Calculated properties

NiCo3 [Pm-3m] | PET-OMat-S (machine-learned potential) | ΔEf 0.00 eV atom⁻¹
NbNiSi [Imma] | SevenNet-l3i5 (machine-learned potential) | lowest Γ-point phonon frequency excluding acoustic modes (imaginary reported as negative) 126.5 cm^-1
anti-ReO3 cuprous nitride, (001)-plane biaxial strain: +2.25% | PBEsol | lowest Γ-point phonon frequency excluding acoustic modes (imaginary reported as negative) 87.18 cm^-1
HgZnS2 [Pmn21] | r2SCAN | calculated smallest direct gap 0.873 eV
ReAg8 [I4/mmm] | r2SCAN | ΔEf 0.40 eV atom⁻¹
Y2GaSb4 [P-4m2] | PET-OMAD-S (machine-learned potential) | C44 33.15 GPa | VRH Poisson's ratio 0.283 | polycrystalline longitudinal sound velocity 3.793 km/s | vt (polycrystal) 2.087 km/s | elastic Debye temperature θD 233.8 K
B2 zirconium cobalt [Pm-3m] | r2SCAN (remark: not the ground state) | crystal density 7.542 g/cm³ | average nearest-neighbor distance 2.779 angstrom | cell length a 3.209 angstrom | mean Zr-site bond distance (CN = 8) 2.779 angstrom; vs measured: density 7.7 g/cm³, a = 3.197 Å (B2)
In5P2Sb3 [R3m] | r2SCAN (remark: without LO-TO splitting) | highest phonon wavenumber at q = 0 (without LO–TO splitting) 306 cm^-1
tantalum digermanide [Fddd] | AM05 (remark: doubtful: it includes the strain energy of another functional's geometry) | ΔEf -0.27 eV atom⁻¹
W4TiN5 [P-6m2] | PBEsol | crystal density 14.28 g/cm³ | average nearest-neighbor distance 2.158 angstrom | cell length a 2.844 angstrom | cell parameter along the c axis 14.16 angstrom | mean Ti-site bond distance (CN = 6) 2.165 angstrom
CaLaCuGa [F-43m] | HSE06 | bulk modulus 48 GPa
GeHf3O8 [P2/m] | PBEsol (remark: doubtful: two programs disagree under PBEsol) | average linear thermal expansion coefficient at 300 K 2.952 ppm/K | Grüneisen constant γ at 300 K 0.736